Simulation summary

The band of the antisymmetric deformation of CH3 bonded to Al (4 modes per cell) at the reacting site after the step O-SiMe3* + AlMe3 → O-AlMe2* + SiMe4 (earlier: SiMe3(NMe2) binds at O-H and loses NMe2 as HNMe2) on hydroxylated (0001) surface of α-Al2O3 at a bridging OH coverage of 15.3 nm⁻² (1.4 nm² surface cell) was studied in rev-vdW-DF2 (remark: such values missed their lab check in r2SCAN+rVV10; the product may have lower forms), where its intensity-weighted harmonic frequency ΣI_iω_i/ΣI_i equals 1425 1/cm. Within DD-PBE0 on HSE06 geometries, Os_Ti in antiferrodistortive SrTiO3 (charge +2, spin 1, about C1 symmetry, nucleus: Sr with 12 O at 2.66 to 2.88 Å, 3.42 Å from the atom with the most spin, mean of 2 alike) (remark: some of the distortion may be the host's own) is found to have a ⁸⁷Sr quadrupolar coupling constant CQ of 9.67 MHz and a ∫(ρ↑ − ρ↓) dV over the atom's Voronoi cell of 0.002 electrons. Within hybrid DFT (HSE06), interstitial H in the Al2O3/Ge(001) interface region (interface 2 (lower (001) face of Ge, against Al2O3), 7.0 Å into the Ge, coordinated by 2 Ge in charge state +1 and by 1 Ge in charge state -1) (remark: one site in one model) is found to have a net spin magnetic moment in charge state -1 of 0.00 μB, a closest-neighbor bond length of the H atom, to Ge, charge state -1 of 1.649 Å and a q_IAO(H), charge state -1 of -0.17 e. the reaction Al(C2H5)2* → Al(C2H5)* + C2H5* on Al/Cu-terminated θ-CuAl2(101) was studied in rev-vdW-DF2, where its length of the breaking Al-C bond in the transition state equals 2.47 Å, its magnitude of the TS imaginary frequency with the slab atoms held fixed equals 73 1/cm, its Q_ads^TS (Bader, net) equals 0.04 e and its ZPE(TS) − ZPE(reactant state) equals -0.02 eV.